Simulation summary

formula  system  theory  remark  result
P42/nmc tetragonal HfO<sub>2</sub> containing 3.12% calcium and 3.12% tungsten on the metal sites  stress-free, one quasi-random Hf30CaWO64 cell  r2SCAN+rVV10  not checked against measurements  smallest of the three pseudocubic lattice parameters 5.061 Å; intermediate-length cell edge in the pseudocubic setting 5.062 Å; largest pseudocubic lattice parameter 5.178 Å
amorphous indium gallium oxide with an atomic In:Ga ratio of 1:2  metal atom (of those within 4 Å) whose 1s level changes most at an O vacancy (charge +2)  LAK on r2SCAN geometries  such values missed their lab check, which had only other elements; a learned potential made the glass; some sites include a lasting rearrangement of the glass  mean absolute ¹¹⁵In NQCC (C_Q) for 16 sites occupied by In 275 MHz; lowest absolute value of C_Q(¹¹⁵In) across 16 sites occupied by indium 124 MHz; magnitude of the ¹¹⁵In NQCC C_Q, highest of 16 In-occupied sites 420 MHz; SD (1σ) of abs(C_Q) for ¹¹⁵In over 16 In sites 87 MHz